DFT results

compound, symmetry, system, theory, result
Pd2SrAsP, Fmm2, -, PBEsol, electronic density of states near the Fermi level (within about 0.4 eV) 0.423 states/eV per atom
Sc3Y2N5, Immm, "substitutional carbon on the nitrogen site (C(N)) (next to 4 Sc and 2 Y), 10% C-doped", AM05, calculated electronic gap between occupied and empty levels 0.000 eV